Crystal; Space group; Functional; Result
PdCoOS; R3m; SevenNet-l3i5 (machine-learned potential); "Voigt–Reuss–Hill shear modulus 33.05 GPa; Young's modulus E in the Hill approximation 91.99 GPa; stiffness matrix element C11 161.9 GPa; stiffness matrix element C12 114.1 GPa; stiffness matrix element C13 87.45 GPa; stiffness matrix element C33 460.0 GPa"
WNbSi4; Cmme; PET-OMAD-S (machine-learned potential); "Voigt–Reuss–Hill shear modulus 135.2 GPa; Young's modulus E in the Hill approximation 326.2 GPa; Poisson's ratio (Hill) 0.206; v_L (polycrystal) 6.862 km/s; v_t (polycrystal) 4.175 km/s; Debye temperature from elastic constants 571.3 K"